Computed values

At the PBEsol+DMFT at 600 K, paramagnetic level, CoTiO3 (R-3) (double counting: following, kelvin: 600) shows a largest long-lived local moment along one axis in paramagnetic DMFT of 2.9 Bohr magnetons and a largest instantaneous local magnetic moment along one axis from DMFT of 2.88 Bohr magnetons.
According to PBEsol+DMFT at 600 K, paramagnetic, tricobalt tetraoxide (Fd-3m) (double counting: following, kelvin: 600) has a largest long-lived local moment along one axis in paramagnetic DMFT of 4.8 Bohr magnetons and a largest instantaneous local magnetic moment along one axis from DMFT of 4.82 Bohr magnetons.
At the PBEsol+DMFT at 600 K, paramagnetic level, double perovskite Ca2CrReO6 (double counting: following, kelvin: 600) shows a largest long-lived local moment along one axis in paramagnetic DMFT of 2.7 Bohr magnetons and a largest instantaneous local magnetic moment along one axis from DMFT of 2.91 Bohr magnetons.
According to PBEsol+DMFT at 600 K with U = 9 eV, paramagnetic, T-La2CuO4 (I4/mmm) (u: 9.0, kelvin: 600) has a largest long-lived local moment along one axis in paramagnetic DMFT of 0.8 Bohr magnetons and a largest instantaneous local magnetic moment along one axis from DMFT of 0.91 Bohr magnetons.
According to PBEsol+DMFT at 600 K with a fixed double counting, paramagnetic, SrCrTeO6 (C2) (double counting: fixed, kelvin: 600) has a largest long-lived local moment along one axis in paramagnetic DMFT of 2.0 Bohr magnetons and a largest instantaneous local magnetic moment along one axis from DMFT of 2.36 Bohr magnetons.
According to PBEsol+DMFT at 600 K, paramagnetic, LiTiP2S6 (C2) (double counting: following, kelvin: 600) has a largest long-lived local moment along one axis in paramagnetic DMFT of 1.0 Bohr magnetons and a largest instantaneous local magnetic moment along one axis from DMFT of 1.50 Bohr magnetons.